Within hybrid DFT (HSE06), Ba<sub>2</sub>UMnS<sub>6</sub> (Fm-3m) is found to have a magnetic moment per atom of 0.5 μB per atom.
MnRu<sub>3</sub>Ir<sub>2</sub> (P2/m) was studied in DFT (PBEsol), where its magnetic moment per atom equals 0.2 μB per atom.
Co<sub>3</sub>Al (110) (Fm-3m) (4.0 Å film) was studied in DFT (r2SCAN), where its magnetic moment per atom equals 1.2 μB per atom.
NpFe<sub>2</sub>Si<sub>2</sub> (I4/mmm) was studied in DFT (r2SCAN) (remark: doubtful: it relaxed to a cell whose proportions differ from the given one's by over 8%), where its magnetic moment per atom equals 1.8 μB per atom.
Within hybrid DFT (HSE06), MnNi3 (I4/mmm) is found to have a magnetic moment per atom of 1.5 μB per atom. Experiment gives MnNi3 (Cu3Au type, Pm-3m) a saturation moment per atom of 1.1 μB (0 K, ordered).
NiTeO4 (Imma) was studied in DFT (r2SCAN) (remark: not the ground state), where its magnetic moment per atom equals 0.3 μB per atom.
Within DFT (r2SCAN), the (100) surface of RhCo8 (I4/mmm) (7.5 Å film) is found to have a magnetic moment per atom of 1.8 μB per atom.
FePtPdNi (I-4m2) was studied in DFT (PBEsol), where its magnetic moment per atom equals 1.1 μB per atom.
Within PBEsol+SOC, FeRu<sub>4</sub>Co<sub>4</sub>Ni (P4/m) (remark: doubtful) is found to have a magnetic moment per atom of 0.8 μB per atom.
NiCo<sub>3</sub> (Pm-3m) was studied in DFT (PBEsol), where its magnetic moment per atom equals 1.4 μB per atom.
CoAgCu (100) (C2/m) (11.9 Å film) was studied in DFT (r2SCAN), where its magnetic moment per atom equals 0.6 μB per atom.
VCr<sub>2</sub>Pt<sub>8</sub> (001) (Immm) (5.8 Å film) was studied in PBEsol+SOC, where its magnetic moment per atom equals 0.6 μB per atom.
Within DFT (r2SCAN), BaTiNiAs<sub>2</sub> (100) (I-4m2) (10.0 Å film) is found to have a magnetic moment per atom of 0.1 μB per atom.
Within DFT (r2SCAN), LaIrCoO<sub>6</sub> (11-20) (P312) (10.1 Å film) (remark: doubtful) is found to have a magnetic moment per atom of 0.2 μB per atom.
Within DFT (PBEsol), CrMoAs<sub>2</sub> (110) (Pmc2<sub>1</sub>) (8.7 Å film) (remark: doubtful) is found to have a magnetic moment per atom of 0.1 μB per atom.
A (001) thin film of MnO<sub>2</sub> (about 10 Å thick, with Se for the outermost O) was studied in HSEsol, where its magnetic moment per atom equals 1.0 μB per atom.
Within DFT (PBEsol), Ce2S3 (Pnma) is found to have a magnetic moment per atom of 0.3 μB per atom.
A (110) thin film of VMnAl<sub>2</sub> (about 12 Å thick) was studied in DFT (PBEsol), where its magnetic moment per atom equals 0.2 μB per atom.
V<sub>4</sub>CoOs<sub>3</sub> (Im-3m) was studied in DFT (PBEsol), where its magnetic moment per atom equals 0.4 μB per atom.
Within DFT (PBEsol), CaRuO<sub>3</sub> (11-20) (R-3c) (8.2 Å film) is found to have a magnetic moment per atom of 0.2 μB per atom.
Within DFT (PBEsol), Ru<sub>3</sub>Co<sub>3</sub>CuNi (Pmm2) is found to have a magnetic moment per atom of 0.6 μB per atom.
The (110) surface of FePdNi4 (C2/m) (6.4 Å film) was studied in DFT (LDA), where its magnetic moment per atom equals 1.0 μB per atom.
La<sub>4</sub>Fe<sub>3</sub>CoSn<sub>4</sub>N<sub>4</sub> (I-42m) was studied in hybrid DFT (HSE06), where its magnetic moment per atom equals 0.5 μB per atom.
Within rVV10, a two-dimensional (2D) nanosheet of O3-CoO<sub>2</sub> (2 layers) is found to have a magnetic moment per atom of 0.3 μB per atom.
A (111) thin film of CmPd<sub>3</sub> (about 7 Å thick, with Pb for the outermost Cm) was studied in DFT (PBEsol), where its magnetic moment per atom equals 0.6 μB per atom.
Within DFT (r2SCAN), tetragonal rutile VO<sub>2</sub> (100) (6.8 Å film) is found to have a magnetic moment per atom of 0.3 μB per atom.
CsGdTe<sub>4</sub> (P4/nbm) was studied in PBEsol+U+SOC, where its magnetic moment per atom equals 1.2 μB per atom.
FeCo<sub>4</sub>Ni (11-20) (P3m1) (7.4 Å film) was studied in DFT (r2SCAN) (remark: doubtful: the cells may differ in a second way, such as a distortion that only some of them made, so their differences needn't come from the stated change), where its magnetic moment per atom equals 1.9 μB per atom.
The (100) surface of CrAu8 (I4/mmm) (8.6 Å film) was studied in hybrid DFT (HSE06), where its magnetic moment per atom equals 0.5 μB per atom.
Within DFT (PBEsol), TbPtP (11-20) (P-6m2) (4.1 Å film) is found to have a magnetic moment per atom of 1.9 μB per atom.
Within DFT (PBEsol), RuCoCuAl (110) (F-43m) (4.1 Å film) is found to have a magnetic moment per atom of 0.6 μB per atom.
Pu<sub>2</sub>Pd<sub>2</sub>In (100) (P4/mbm) (11.1 Å film) was studied in hybrid DFT (HSE06) (remark: not the ground state), where its magnetic moment per atom equals 2.1 μB per atom.